{"compound": "Al6Cu3Rh", "space_group": "P3m1, trigonal", "system": "gallium at the aluminum position (Ga(Al)) (site 1 of 6), sublattice concentration 1/18", "method": "r2SCAN+SOC", "mean density of states in a window of roughly ±0.4 eV centred on EF [states/eV per atom]": 0.179}
{"compound": "Ti4N", "space_group": "Cmmm", "system": "O substituting for N, 1 in 6", "method": "r2SCAN meta-GGA", "mean density of states in a window of roughly ±0.4 eV centred on EF [states/eV per atom]": 0.723}